First-principles data

At the MACE-MPA-0 (machine-learned potential) level, CdMg$_{3}$ZnS$_{2}$Te$_{3}$ [No. 8] (-0.8% biaxial strain in the (001) plane) shows an energy difference ΔE with respect to the unstrained lattice of 0.684 meV/atom and an average of the two in-plane principal stresses (tension taken as positive) of -0.469 GPa.

At the SG4 level, B$_{2}$AsN [No. 115] (+0.5% biaxial strain in the (001) plane) shows an energy difference ΔE with respect to the unstrained lattice of 0.623 meV/atom and an average of the two in-plane principal stresses (tension taken as positive) of 2.234 GPa.

According to DFT (PBEsol), BaSrHf2O6 [R3] (+1.5% shear strain between [0001] and [11-20]) has an energy difference ΔE with respect to the unstrained lattice of 0.456 meV/atom and a stress in shear of 0.645 GPa.

At the PET-OMat-S (machine-learned potential) level, ScAlN$_{2}$ [No. 141] (-3% biaxial strain in the (110) plane) shows an energy difference ΔE with respect to the unstrained lattice of 31.41 meV/atom and an average of the two in-plane principal stresses (tension taken as positive) of -17.26 GPa.

According to PET-OMat-S (machine-learned potential), Ga3Al2AsSb4 [Imm2] (+1.5% uniaxial strain along [010], other dimensions held) has an energy difference ΔE with respect to the unstrained lattice of 1.814 meV/atom and a uniaxial normal stress (compression negative) of 1.335 GPa.

At the DFT (r2SCAN) level, RbLiCl$_{2}$ [No. 129] (+2.4% uniaxial strain along [001], other dimensions held) shows an energy difference ΔE with respect to the unstrained lattice of 1.796 meV/atom and a uniaxial normal stress (compression negative) of 0.880 GPa.

According to DFT (r2SCAN), Ga$_{2}$Al$_{2}$PAs$_{3}$ [No. 42] (-1.5% biaxial strain in the (001) plane) has an energy difference ΔE with respect to the unstrained lattice of 4.105 meV/atom and an average of the two in-plane principal stresses (tension taken as positive) of -2.012 GPa.

At the GFN1-xTB (tight binding) level, Ga$_{2}$PAs [No. 156] (+1% biaxial strain in the (0001) plane, other dimensions held) shows an energy difference ΔE with respect to the unstrained lattice of 2.211 meV/atom and an average of the two in-plane principal stresses (tension taken as positive) of 1.502 GPa.

According to rigid-ion Morse (force field), normal spinel MgAl$_{2}$O$_{4}$ (+2% uniaxial strain along [110]) has an energy difference ΔE with respect to the unstrained lattice of 2.448 meV/atom and a uniaxial normal stress (compression negative) of 4.106 GPa.

At the PET-OMAD-S+D3(BJ) (machine-learned potential) level, CdMgSTe [No. 25] (-1.5% biaxial strain in the (100) plane) shows an energy difference ΔE with respect to the unstrained lattice of 2.794 meV/atom and an average of the two in-plane principal stresses (tension taken as positive) of -1.074 GPa.

According to MEAM (force field), Cu3Au-type PtNi$_{3}$ (+2% biaxial strain in the (110) plane) has an energy difference ΔE with respect to the unstrained lattice of 10.56 meV/atom and an average of the two in-plane principal stresses (tension taken as positive) of 6.921 GPa.

At the vdW-DF level, layered hexagonal MgMoN$_{2}$ (+4.5% shear strain between [0001] and [11-20]) shows an energy difference ΔE with respect to the unstrained lattice of 10.10 meV/atom and a stress in shear of 7.019 GPa.

At the DFT (r2SCAN) level, MgZnO$_{2}$ [No. 160] (-4.5% uniaxial strain along [11-20]) shows an energy difference ΔE with respect to the unstrained lattice of 10.76 meV/atom and a uniaxial normal stress (compression negative) of -6.609 GPa.

According to SevenNet-0 (machine-learned potential), InGa$_{2}$Al$_{2}$As$_{5}$ [No. 119] (+3% uniaxial strain along [110]) has an energy difference ΔE with respect to the unstrained lattice of 3.558 meV/atom and a uniaxial normal stress (compression negative) of 1.570 GPa.

According to DFT (r2SCAN), MgAg$_{2}$SnS$_{4}$ [No. 111] (-3% biaxial strain in the (001) plane) has an energy difference ΔE with respect to the unstrained lattice of 7.170 meV/atom and an average of the two in-plane principal stresses (tension taken as positive) of -1.634 GPa.

At the SevenNet-0+D3(BJ) (machine-learned potential) level, In$_{3}$GaSe$_{3}$S [No. 8] (+1.5% uniaxial strain along [001]) shows an energy difference ΔE with respect to the unstrained lattice of 1.037 meV/atom and a uniaxial normal stress (compression negative) of 0.806 GPa.

At the MS2 level, rocksalt CaO [No. 225] (+4.5% shear strain between [110] and [001]) shows an energy difference ΔE with respect to the unstrained lattice of 7.060 meV/atom and a stress in shear of 3.548 GPa.

According to r2SCAN+rVV10, MgCd$_{4}$Te$_{5}$ [No. 160] (+1.5% uniaxial strain along [1-100]) has an energy difference ΔE with respect to the unstrained lattice of 0.931 meV/atom and a uniaxial normal stress (compression negative) of 0.586 GPa.

According to optB88-vdW, CaSnS$_{2}$ [No. 123] (+1.5% biaxial strain in the (001) plane) has an energy difference ΔE with respect to the unstrained lattice of 4.719 meV/atom and an average of the two in-plane principal stresses (tension taken as positive) of 2.022 GPa.

At the PET-MAD-S 1.6+D3(BJ) (machine-learned potential) level, MgV2O6 [C2/m] (-1.6% biaxial strain in the (001) plane) shows an energy difference ΔE with respect to the unstrained lattice of 1.570 meV/atom and an average of the two in-plane principal stresses (tension taken as positive) of -1.153 GPa.

At the SCAN level, B3 BeTe (+1.12% shear strain between [110] and [001]) shows an energy difference ΔE with respect to the unstrained lattice of 0.476 meV/atom and a stress in shear of 0.591 GPa.

According to r2SCAN+rVV10, PdTeO$_{3}$ [No. 11] (+1% biaxial strain in the (001) plane) has an energy difference ΔE with respect to the unstrained lattice of 0.437 meV/atom and an average of the two in-plane principal stresses (tension taken as positive) of 0.458 GPa.

According to MACE-MPA-0 (machine-learned potential), MnPt$_{8}$ [No. 139] (+2.25% shear strain between [100] and [001]) has an energy difference ΔE with respect to the unstrained lattice of 2.220 meV/atom and a stress in shear of 2.049 GPa.

According to Stillinger-Weber (force field), Zn$_{2}$CdHgS$_{3}$Se [No. 38] (+2.25% biaxial strain in the (100) plane) has an energy difference ΔE with respect to the unstrained lattice of 8.666 meV/atom and an average of the two in-plane principal stresses (tension taken as positive) of 2.630 GPa.

According to DFT (PBEsol), Al$_{2}$PSb [No. 160] (+1.5% uniaxial strain along [0001]) has an energy difference ΔE with respect to the unstrained lattice of 1.986 meV/atom and a uniaxial normal stress (compression negative) of 1.732 GPa.

According to r2SCAN+D3(BJ)-ATM, Y$_{2}$In$_{2}$Se$_{5}$S [No. 8] (-4.5% uniaxial strain along [001]) has an energy difference ΔE with respect to the unstrained lattice of 10.22 meV/atom and a uniaxial normal stress (compression negative) of -2.357 GPa.

According to DFT-LDA, YAgSn$_{2}$S$_{4}$ [No. 10] (+2% uniaxial strain along [001]) has an energy difference ΔE with respect to the unstrained lattice of 1.981 meV/atom and a uniaxial normal stress (compression negative) of 1.493 GPa.

At the rVV10 level, HfS$_{3}$ [No. 11] (+3% uniaxial strain along [010]) shows an energy difference ΔE with respect to the unstrained lattice of 7.821 meV/atom and a uniaxial normal stress (compression negative) of 3.911 GPa.

According to rVV10, HfSn$_{2}$S$_{5}$Se [No. 8] (-4.5% uniaxial strain along [001], other dimensions held) has an energy difference ΔE with respect to the unstrained lattice of 10.21 meV/atom and a uniaxial normal stress (compression negative) of -3.290 GPa.

According to GFN1-xTB (tight binding), SnSi$_{5}$ [No. 44] (-4.5% uniaxial strain along [001]) has an energy difference ΔE with respect to the unstrained lattice of 11.19 meV/atom and a uniaxial normal stress (compression negative) of -3.242 GPa.

At the LAK level, Li2TlPO4 [I-42m] (-0.5% uniaxial strain along [100]) shows an energy difference ΔE with respect to the unstrained lattice of 0.011 meV/atom and a uniaxial normal stress (compression negative) of -0.153 GPa.

According to PET-MAD-S 1.6 (machine-learned potential), Ba$_{6}$SrCa$_{2}$Zn$_{3}$ [No. 35] (+1.5% biaxial strain in the (001) plane) has an energy difference ΔE with respect to the unstrained lattice of 1.948 meV/atom and an average of the two in-plane principal stresses (tension taken as positive) of 0.457 GPa.